crystal	symmetry	functional	calculated VBM–CBM gap [eV]
Ta5VC3	P3m1	DFT-HSE06	0.00